Within r2SCAN meta-GGA, Ba2CaRuO6 (space group No. 225) is found to have a density of states at the Fermi level of 0.60 per eV per atom.
Within r2SCAN meta-GGA, Sr3MnN4 (space group No. 1) is found to have a density of states at the Fermi level of 0.25 per eV per atom.
Within r2SCAN meta-GGA, Y5Mg (space group C2/m) is found to have a density of states at the Fermi level of 1.37 per eV per atom.
Hf6Co5Ni (space group No. 71) was studied in r2SCAN meta-GGA, where its density of states at the Fermi level equals 0.52 per eV per atom.
Within r2SCAN meta-GGA, Mg3Ir2Al (space group Fd-3m) is found to have a density of states at the Fermi level of 0.28 per eV per atom.
Within r2SCAN meta-GGA, Sc4RhPd2 (space group No. 166) is found to have a density of states at the Fermi level of 0.43 per eV per atom.
Ti3NbIn2C2 (space group No. 156) was studied in r2SCAN meta-GGA, where its density of states at the Fermi level equals 0.29 per eV per atom.
SrCaAu2In4 (space group No. 38) was studied in r2SCAN meta-GGA, where its density of states at the Fermi level equals 0.29 per eV per atom.
Within r2SCAN meta-GGA, Zr2Ni6Ga (space group P-3m1) is found to have a density of states at the Fermi level of 0.54 per eV per atom.
Ce2Al3Ge4 (space group No. 64) was studied in r2SCAN meta-GGA, where its density of states at the Fermi level equals 0.38 per eV per atom.
Within r2SCAN meta-GGA, GaSn4 (space group No. 12) is found to have a density of states at the Fermi level of 0.48 per eV per atom.
Within r2SCAN meta-GGA, WPd4Cu (space group No. 47) is found to have a density of states at the Fermi level of 0.52 per eV per atom.
Sc3Ag2Sn4 (space group C2/m) was studied in r2SCAN meta-GGA, where its density of states at the Fermi level equals 0.43 per eV per atom.
W2Fe3Ir4 (space group No. 12) was studied in r2SCAN meta-GGA, where its density of states at the Fermi level equals 0.64 per eV per atom.
Within r2SCAN meta-GGA, CeNi2Al5 (space group Immm) is found to have a density of states at the Fermi level of 0.38 per eV per atom.
Within r2SCAN meta-GGA, La3Ni2PtSn3 (space group No. 189) is found to have a density of states at the Fermi level of 0.26 per eV per atom.